As5 Ga4 In2 P1 (#25), Zn substituting for Ga (next to 3 As and 1 P), 1 out of 8 | PBE (remark: doubtful: it includes the strain energy of another functional's geometry) | ΔE_sub 0.7 eV
C2 Pb1 Si1 (#115), neutral Pb on the Si site, 32-atom cell, μi = μi(pure element) | PBE+D3 | formation enthalpy 3.2 eV
rock-salt TiN (Fm-3m), (110) surface, 9.0 Å film | PBE | average nearest-neighbor distance ⟨dNN⟩ 2.051 Å | z_max − z_min of the slab's atomic positions 7.454 Å | shortest nearest-neighbor distance 1.995 Å
LiCd (Fd-3m), Ga substituting for Li, 1 in 16 | MACE-MPA-0 (machine-learned potential) | ΔE_sub 0.4 eV
Hf1 S1 Se1 (#8) | HSE06@PBE | theoretical max. energy gap near EF 1.532 eV | theoretical highest occupied to lowest unoccupied eigenvalue gap 1.532 eV
Ge1 O4 Zn2 (#122), neutral Li interstitial defect, 28-atom cell, μi = μi(pure element) | PBE (remark: doubtful: it includes the strain energy of another functional's geometry) | formation enthalpy 0.2 eV
Co1 Ir1 Rh2 (#25) | PET-OMat-S (machine-learned potential) | ΔEf 0.0 eV/atom
Ga1 In1 O3 (#148), (0001) face, 4.7 Å thick | PBEsol | VBM depth below vacuum 5.3 eV